DFT results

Task: estimate the r²SCAN result for AlZnPdTi [F-43m, No. 216].
Answer: density of states within about 0.4 eV of the Fermi level 0.552 states/eV per atom

Task: estimate the PBEsol result for VNb2TaO8 [Imm2] (remark: not the ground state).
Answer: density of states within about 0.4 eV of the Fermi level 0.480 states/eV per atom, spin polarisation near the Fermi level 21.63 % and largest spin moment on one atom 1.614 μB

Task: estimate the r²SCAN result for Sn4Au3U3 [I-43d, No. 220] (remark: not the ground state).
Answer: density of states within about 0.4 eV of the Fermi level 1.129 states/eV per atom, spin polarisation near the Fermi level 42.09 % and largest spin moment on one atom 2.274 μB

Task: estimate the HSE06 result for Ga3Rh2Ru [P-3m1, No. 164].
Answer: density of states within about 0.4 eV of the Fermi level 0.164 states/eV per atom

Q: What does AM05 give for Y6CaSe8 [Fm-3m, No. 225] (remark: doubtful)?
A: The density of states within about 0.4 eV of the Fermi level is 0.420 states/eV per atom.

Task: estimate the PBEsol result for a neutral Mo vacancy in W5Mo3 [R32] (32-atom cell).
Answer: density of states within about 0.4 eV of the Fermi level 0.589 states/eV per atom

Task: estimate the AM05 result for a neutral Si vacancy defect (VSi) in Pd4SrSi [Pmma, No. 51] (supercell of 24 atoms).
Answer: density of states within about 0.4 eV of the Fermi level 0.464 states/eV per atom

Task: estimate the r2SCAN+SOC result for a S substitutional on As (SAs) (site 2 of 2) in In8N3As5 [I-4m2, No. 119] (site fraction 1/10).
Answer: density of states within about 0.4 eV of the Fermi level 0.088 states/eV per atom

Q: What does r2SCAN+D3(BJ)-ATM+SOC give for a Cd substitutional on Ga (CdGa) in GaIr3Y2Si4 [P-4m2, No. 115] (site fraction 1/4)?
A: The density of states within about 0.4 eV of the Fermi level is 0.431 states/eV per atom.

Q: What does HISS give for a neutral In vacancy defect (VIn) in SnInAu [P63mc, No. 186] (supercell of 24 atoms)?
A: The density of states within about 0.4 eV of the Fermi level is 0.345 states/eV per atom.

Task: estimate the optPBE-vdW result for Nb substituting for Sc (site 3 of 3) in YSc3Cu4 [P4/mmm] (1 in 12) (remark: doubtful: the average over energy may be far from the value at the Fermi level itself, and can even change the other way).
Answer: density of states within about 0.4 eV of the Fermi level 0.884 states/eV per atom

Task: estimate the optB88-vdW result for Ni6BSi2 [P31m, No. 157].
Answer: density of states within about 0.4 eV of the Fermi level 0.482 states/eV per atom

Q: What does PBEsol give for Pd substituting for Ni in CoNi2Au3Sn6 [C2/m] (16.7% Pd)?
A: The density of states within about 0.4 eV of the Fermi level is 0.479 states/eV per atom.

Task: estimate the PBEsol result for AgCoMo6 [Pm-3, No. 200].
Answer: density of states within about 0.4 eV of the Fermi level 1.032 states/eV per atom, spin polarisation near the Fermi level -11.43 % and largest spin moment on one atom 0.847 μB

Task: estimate the r2SCAN+rVV10 result for a neutral As vacancy defect (VAs) (9-fold site) in ZrHfGe2As2 [P4mm, No. 99] (supercell of 24 atoms).
Answer: density of states within about 0.4 eV of the Fermi level 0.357 states/eV per atom

Task: estimate the PBEsol result for a Fe substitutional on Pt (FePt) (site 2 of 4) in Sn2Pt9Sb [P4/mmm, No. 123] (site fraction 1/18).
Answer: density of states within about 0.4 eV of the Fermi level 0.565 states/eV per atom, spin polarisation near the Fermi level -17.78 %, net spin moment of the cell 2.01 μB and largest spin moment on one atom 2.525 μB

Q: What does HSE12s give for a neutral Ga vacancy defect (VGa) (site 3 of 3) in AlGa3In4Se8 [P-42m, No. 111] (supercell of 32 atoms)?
A: The density of states within about 0.4 eV of the Fermi level is 0.312 states/eV per atom.

Q: What does LDA give for a neutral W vacancy defect (VW) (site 1 of 3) in RuW5Ta6 [Immm, No. 71] (supercell of 24 atoms)?
A: The density of states within about 0.4 eV of the Fermi level is 0.675 states/eV per atom.

Task: estimate the r²SCAN result for a neutral Zn-on-Sc antisite in ScPt2Zn [I4/mmm] (32-atom cell).
Answer: density of states within about 0.4 eV of the Fermi level 0.280 states/eV per atom

Task: estimate the r2SCAN+SOC result for Se substituting for Te in MoCu3Te4 [P-43m] (1 in 16).
Answer: density of states within about 0.4 eV of the Fermi level 0.706 states/eV per atom

Q: What does r²SCAN give for a neutral Pd vacancy defect (VPd) (site 1 of 4) in Tl9Pd13 [P-3m1, No. 164] (supercell of 44 atoms)?
A: The density of states within about 0.4 eV of the Fermi level is 0.358 states/eV per atom.

Task: estimate the r²SCAN result for a neutral Mg vacancy in MgIn2VO6 [R3] (40-atom cell).
Answer: density of states within about 0.4 eV of the Fermi level 0.137 states/eV per atom, spin polarisation near the Fermi level 85.98 %, net spin moment of the cell 2 μB and largest spin moment on one atom 0.570 μB

Task: estimate the TM result for NiCu5V2 [P-4m2, No. 115].
Answer: density of states within about 0.4 eV of the Fermi level 0.770 states/eV per atom

Task: estimate the BEEF-vdW result for In2ZrHfN4 [Imma, No. 74].
Answer: density of states within about 0.4 eV of the Fermi level 0.187 states/eV per atom